Calculated properties

Formula, Symmetry, Method, Result
NiTaO4, I41md, r2SCAN+U, modulus of rigidity (G) 91 GPa; elastic modulus (E) 235 GPa
Al2CoSi2, C2/m, r2SCAN meta-GGA, modulus of rigidity (G) 65 GPa; elastic modulus (E) 168 GPa
Al15GaCu4La5, I4mm, r2SCAN meta-GGA, modulus of rigidity (G) 55 GPa; elastic modulus (E) 136 GPa
trirutile V2LiF6, -, r2SCAN+U, modulus of rigidity (G) 39 GPa; elastic modulus (E) 101 GPa
AgAlS2, P-4m2, r2SCAN meta-GGA, modulus of rigidity (G) 22 GPa; elastic modulus (E) 59 GPa
MgVO2, C2/m, r2SCAN+U, modulus of rigidity (G) 118 GPa
CaRuO4, I41/amd, r2SCAN meta-GGA, modulus of rigidity (G) 25 GPa; elastic modulus (E) 69 GPa
W2V3C3, I4/mmm, DFT (PBEsol), modulus of rigidity (G) 126.3 GPa; elastic modulus (E) 333 GPa
TiWB2, Pmc21, DFT (PBEsol), modulus of rigidity (G) 236 GPa; elastic modulus (E) 560 GPa
FeMnF5, Pmma, r2SCAN+U, modulus of rigidity (G) 34 GPa; elastic modulus (E) 91 GPa
SnCuSrLiSe4, I-4, r2SCAN+rVV10, modulus of rigidity (G) 17 GPa; elastic modulus (E) 45 GPa
Fe2MoW, R3m, DFT (PBEsol), modulus of rigidity (G) 136 GPa; elastic modulus (E) 353 GPa
Mn2NdLaAs2Te2, Pmm2, r2SCAN+rVV10, modulus of rigidity (G) 31 GPa; elastic modulus (E) 79 GPa
CoAs2O4, P42/mbc, r2SCAN+U, modulus of rigidity (G) 27 GPa; elastic modulus (E) 71 GPa
BiAl2P, I-42d, r2SCAN+rVV10, modulus of rigidity (G) 37 GPa; elastic modulus (E) 94 GPa
SnBaK2Te4, I-42m, r2SCAN+rVV10, modulus of rigidity (G) 6 GPa; elastic modulus (E) 16 GPa